{"formula": "Ti4NbN", "sg": "C2/c", "xc": "r2SCAN", "electrons per atom (filled shells, Ti 3d)": 2.8, "band centre from the Fermi level (filled shells, Ti 3d) [eV]": -1.40, "electrons per atom (filled shells, Nb 4d)": 4.4, "band centre from the Fermi level (filled shells, Nb 4d) [eV]": -1.39, "electrons per atom (filled shells, N 2p)": 4.1, "band centre from the Fermi level (filled shells, N 2p) [eV]": -5.25}
{"formula": "hexagonal LaCuSb", "sg": "P6̄m2", "xc": "r2SCAN", "electrons per atom (filled shells, La 5d)": 2.2, "band centre from the Fermi level (filled shells, La 5d) [eV]": -2.18, "electrons per atom (filled shells, La 4f)": 0.1, "band centre from the Fermi level (filled shells, La 4f) [eV]": -2.10, "electrons per atom (filled shells, Cu 3d)": 9.7, "band centre from the Fermi level (filled shells, Cu 3d) [eV]": -3.36}